RPBE on rescaled rev-vdW-DF2 geometries gives one bromine atom incorporated substitutionally on the titanium sublattice 4.2 Å beneath the C49-TiSi2(021) surface terminated by silicon (axes a < c < b, Br relaxes off the site) (remark: the same calculation in rev-vdW-DF2 missed its lab check on pure metals; the real surface would probably be partly covered by its own adatoms; reference state: metastable, as a structure with a displaced host atom lies over 1 eV lower) an impurity segregation energy, E(this site) − E(same site type 4.5 Å deep) of 0.13 eV. ωB97M(2)//PBE0-D3(BJ) gives the gas-phase reaction Cu(hfac)2(NHMe2) → Cu(hfac)2 + HNMe2 (hfac: hexafluoroacetylacetonato) (remark: this method missed its lab check) a bond strength as the dissociation enthalpy at T = 298 K of 87.1 kJ/mol. B3LYP-D4/C-PCM with no outer waters predicts that [In(CH5N)(H2O)5]3+ (solvent: water) (octahedral, singlet, ligand bound by 1 amine N; ligand, in any protonation state: methylamine) has a harmonic wavenumber of the highest-frequency mode of 3794 cm⁻¹. HSE06 on r2SCAN geometries gives an O atom (of a hydroxyl; neighbours Zn at 2.03 Å (which has 4 O), In at 2.16 Å (5 O); H at 1.018 Å; 1.02 Å from the defect) at interstitial H (charge -1; as a hydroxyl; nearest metals Zn at 2.3 Å, In at 2.6 Å, In at 2.8 Å, Zn at 2.9 Å and In at 2.9 Å) in amorphous InGaZnO_x (In/Ga/Zn molar ratio 5/1/6) (remark: such values missed their lab check; a learned potential made the glass; it may ionize in a larger cell; metals trap two of the electrons, and in HSE06 such forms are almost never as stable as charge +1) a C_Q(¹⁷O) of -2.80 MHz and an asymmetry parameter η of the electric field gradient tensor of 0.41.